Calculated properties

[r2SCAN meta-GGA] Mo5Ni4 [I4/mmm], +2% uniaxial strain along [110]: lattice constant a = 8.257 Å, lattice constant c = 3.530 Å, density = 9.864 g/cm³, mean distance to the nearest neighbour = 2.566 Å, shortest distance from Ni to its first shell of neighbours = 2.557 Å, longest distance from Ni to its first shell of neighbours = 2.797 Å
[GGA-PBEsol] Co₄Fe₃Pd [Pm, No. 6]: lattice constant a = 5.672 Å, lattice constant b = 2.775 Å, lattice constant c = 5.788 Å, density = 9.291 g/cm³, mean distance to the nearest neighbour = 2.404 Å, β of the conventional cell = 90.30 °